According to DFT-r2SCAN, a neutral vacant nitrogen site in N3 Y2 Zr2 [C2/m, #12] (N-rich limit) has a ΔE_f of 4.5 eV. According to DFT-r2SCAN, a neutral vacant oxygen site in delafossite CuInO2 [R-3m, #166] (O-rich limit) has a ΔE_f of 4.2 eV. At the r2SCAN+rVV10 level, a neutral vacant bismuth site in nevskite (BiSe) (Bi-rich limit) shows a ΔE_f of 1.1 eV. At the DFT-r2SCAN level, a neutral C vacancy in Ti2Nb2C3 [C2/m] (C-rich) shows a ΔE_f of 1.9 eV. At the DFT-r2SCAN level, a neutral vacant calcium site in Ca2 Pd6 Sb1 [R-3m, #166] (Ca-rich limit) shows a ΔE_f of 3.7 eV. According to DFT-r2SCAN, a neutral vacant selenium site in Ag1 Al1 Se4 Sn1 [I-4, #82] (Se-rich limit) has a ΔE_f of 2.0 eV. According to DFT-r2SCAN, a neutral vacant oxygen site in Ca1 Hf1 O8 P2 [C2/m, #12] (O-rich limit) has a ΔE_f of 4.4 eV. According to r2SCAN+rVV10, a neutral Se vacancy in V2Se3S [P-6m2] (Se-rich) has a ΔE_f of 2.2 eV. At the DFT-r2SCAN level, a neutral vacant yttrium site in Co2 Ga1 Y6 [Immm, #71] (Y-rich limit) shows a ΔE_f of 1.8 eV. At the DFT-r2SCAN level, a neutral O vacancy in Ti3CO2 [Fddd] (O-rich) shows a ΔE_f of 4.9 eV. According to DFT-r2SCAN, a neutral vacant oxygen site in Cr1 Ga1 O6 Te1 [P42nm, #102] (O-rich limit) has a ΔE_f of 3.2 eV. According to DFT-PBEsol, a neutral vacant oxygen site in Ni1 O3 P1 Sc1 Sr2 [P4/nmm, #129] (O-rich limit) has a ΔE_f of 5.7 eV. According to r2SCAN+rVV10, a neutral vacant selenium site in Ga2 Se1 Si1 [I-42d, #122] (Se-rich limit) has a ΔE_f of 3.7 eV. According to DFT-r2SCAN, a neutral vacant oxygen site in Ni3(BO3)2 kotoite (O-rich limit) has a ΔE_f of 5.7 eV. At the r2SCAN+U level, a neutral vacant manganese site in alpha-NaMnO2 [C2/m, #12] (Mn-rich limit) shows a ΔE_f of 5.7 eV. According to DFT-r2SCAN, a neutral vacant copper site in Cu2 Pt3 Sm1 [P6/mmm, #191] (Cu-rich limit) has a ΔE_f of 0.8 eV. According to DFT-r2SCAN, a neutral vacant selenium site in Ga1 Se2 [P-1, #2] (Se-rich limit) has a ΔE_f of 0.8 eV. According to DFT-r2SCAN, a neutral vacant scandium site in Rh2 Sc6 Sn1 [Immm, #71] (Sc-rich limit) has a ΔE_f of 1.9 eV. At the DFT-r2SCAN level, a neutral vacant oxygen site in Hf1 O4 Ti1 [P-1, #2] (O-rich limit) shows a ΔE_f of 5.7 eV. At the DFT-r2SCAN level, a neutral vacant sulfur site in Hg4 S3 Te1 [Pmn21, #31] (S-rich limit) shows a ΔE_f of 1.1 eV. At the r2SCAN+rVV10 level, a neutral vacant niobium site in Bi1 In1 Nb6 [Pm-3, #200] (Nb-rich limit) shows a ΔE_f of 2.0 eV. At the DFT-r2SCAN level, a neutral vacant carbon site in C2 Mo1 W1 [Pmm2, #25] (C-rich limit) shows a ΔE_f of 2.2 eV. According to r2SCAN+U, a neutral vacant oxygen site in La2 Mg1 O6 Ti1 [P21/c, #14] (O-rich limit) has a ΔE_f of 6.7 eV. At the DFT-r2SCAN level, a neutral vacant nitrogen site in Hf3 N4 Sc1 [C2/m, #12] (N-rich limit) shows a ΔE_f of 3.8 eV. At the r2SCAN+U level, a neutral O vacancy in Fe2GeO5 [P-1] (O-rich) shows a ΔE_f of 3.7 eV. At the r2SCAN+rVV10 level, a neutral vacant bismuth site in Ba2 Bi1 Fe1 Se5 [Pnma, #62] (Bi-rich limit) shows a ΔE_f of 2.5 eV. At the DFT-r2SCAN level, a neutral vacant oxygen site in Ga1 Ir1 O6 Sr2 [C2/m, #12] (O-rich limit) shows a ΔE_f of 3.3 eV. According to DFT-r2SCAN, a neutral vacant indium site in Er3 In3 Rh2 [P-62m, #189] (In-rich limit) has a ΔE_f of 1.9 eV. According to DFT-r2SCAN, a neutral vacant selenium site in As1 Os1 Se1 [P21/c, #14] (Se-rich limit) has a ΔE_f of 4.5 eV. According to DFT-r2SCAN, a neutral vacant oxygen site in orthorhombic BaSi2O5 (O-rich limit) has a ΔE_f of 5.6 eV. At the DFT-r2SCAN level, a neutral N vacancy in MgZr2N3 [Pnma] (N-rich) shows a ΔE_f of 4.0 eV. At the DFT-r2SCAN level, a neutral Pt vacancy in Ho5Pt2Te2 [Cmcm] (Pt-rich) shows a ΔE_f of 3.6 eV.